## Ca$_{2}$MnPd$_{9}$ in P4/mmm
DFT (r2SCAN) results
Fermi-level density of states: 0.74 per eV per atom

## BaSrPdAg in F-43m
DFT (r2SCAN) results
Fermi-level density of states: 0.56 per eV per atom

## Y2AgZn7 in P-4m2
DFT (r2SCAN) results
Fermi-level density of states: 0.49 per eV per atom

## La2PdPt3Zn4 in P-4m2
DFT (r2SCAN) results
Fermi-level density of states: 0.42 per eV per atom